Calculated properties

Calculations on Au in fcc Cu: grain-boundary diffusion, Σ9 (221)[1-10] symmetric tilt with PBEsol (remark: the same calculation in r2SCAN missed its lab check) yield an energy change on segregation from the lowest-energy site in bulk Cu (negative if energetically favourable) of -0.22 eV.